{"formula": "ordered Ge0.2Si0.8C", "sg": "I-4", "xc": "HLE17", "remark": "doubtful", "average electron effective mass [m0]": 0.33}
{"formula": "GaCd2AgS4", "sg": "I-42m", "xc": "r2SCAN+D3(BJ)-ATM", "average electron effective mass [m0]": 0.16}
{"formula": "ZrNa2Br6", "sg": "Fm-3m", "xc": "LDA", "average electron effective mass [m0]": 1.26}
{"formula": "SrTe3", "sg": "P4/mbm", "xc": "TASK", "remark": "doubtful: the cell's symmetry or starting geometry may have kept it from a lower structure", "average electron effective mass [m0]": 0.23}
{"formula": "Ca2OTe", "sg": "P4/nmm", "xc": "PBEsol", "average electron effective mass [m0]": 0.33}
{"formula": "SrZnO2 (strontium zinc oxide)", "sg": "R-3m", "xc": "TASK", "average electron effective mass [m0]": 0.66}
{"formula": "Rb2H2S", "sg": "C2/c", "xc": "PBEsol", "average electron effective mass [m0]": 0.58}
{"formula": "NaNCO", "sg": "R3m", "xc": "PBEsol", "average electron effective mass [m0]": 0.65}